Computed values

1. InGaZnO4 in the amorphous phase, In atom (neighbours O at 2.07, 2.07, 2.08, 2.19 and 2.37 Å; nearest metal In at 3.21 Å), undefected host, quenched structure no. 3: LAK ΔSCF on r2SCAN geometries (remark: not checked against measurements; a learned potential made the glass) In 3d core-level shift (CLS) from the mean In binding energy in the pristine film -0.23 eV
2. a-SiOCN containing 11 at.% H (Si40O40N18C10H14 cell), reaction Si-C + HF → Si-F + H-C of one molecule with one Si-C bond, lowest obtained in a survey of bonds of the same type: rev-vdW-DF2 on r2SCAN+rVV10 geometries (remark: the same calculation in r2SCAN+rVV10 missed its lab check on reaction energies; the glass is a bond-switching model) energy change on reaction, starting from the free gas and the gas-free glass (negative when favoured) -2.94 eV
3. Cu2O(100) with 5.6 bridging OH/nm² (model of native copper oxide), reaction butanal → butanal* (bound by its C and its O), simulation cell cross-section 1.43 nm²: HSE06-D3(BJ)//r2SCAN+rVV10 (remark: not checked against measurements) final-state energy with products adsorbed, relative to reactants at infinite separation -0.95 eV
4. gallium(III) nitride (No. 216), hexagonal stacking band of 4 layers on (111), both boundaries taken together, periodic images 49 Å apart: HSE06 on r2SCAN geometries (remark: not checked against measurements) calculated bandgap of the fault-free crystal 3.017 eV
5. aqueous cleavage of the Ge-S bond of Ge(OH)3-SGeH3 (a cluster model of sulfur-passivated germanium) by acid hydrolysis with H3O⁺, microsolvated by 3 extra waters, 1 mol/L etchant, associative route: LC-ωPBE-D3(BJ)/SMD//B3LYP-D4 (remark: this method missed its lab check; probably too high, as the hydronium must stay beside the bond) effective activation Gibbs energy at 25 °C (maximum rise above the lowest preceding minimum, reactants included) 105.4 kJ/mol, base-10 logarithm of the per-bond Eyring rate in s⁻¹ at 25 °C and an etchant concentration of 1 mol L⁻¹ -5.7
6. 4H-silicon carbide, Ba_Si defect, 4H structure, k site of the Si sublattice, defect charge -2, 1e20 defects per cm³, phonon-carrier scattering excluded, isotropic average: HSE06 (partly with r2SCAN force constants) + T-matrix and Boltzmann transport (remark: the same calculation in r2SCAN missed its lab check on dopants that give free carriers; from a small supercell, whose images affect the defect strongly) lattice thermal conductivity κ_L at 300 K in the mass-only approximation for defect scattering 167 W m-1 K-1
7. pyridine adsorbed on bare RuO2(110), molecular adsorbate, areal density 0.85 nm⁻²: vdW-DF2 (remark: the same calculation in r2SCAN+rVV10 missed its lab check) E_slab+ads − E_slab − E_ads,free -1.76 eV
8. the aqueous cleavage of the Si-Si bond of SiF-Si at a corner of a ten-atom cage cut from silicon and capped with H, as on a (111) face (a cluster model of silicon) by F⁻, 3 further explicit waters, etchant at 1 mol/L, associative path: LC-ωPBE-D3(BJ)/SMD//B3LYP-D4 (remark: this method missed its lab check; the change with temperature is unreliable; rough, as its top isn't a saddle; B3LYP-D4 and ωB97M-V disagree, so the saddle may be misplaced) base-10 logarithm of the per-bond Eyring rate in s⁻¹ at 80 °C and an etchant concentration of 1 mol L⁻¹ -4.0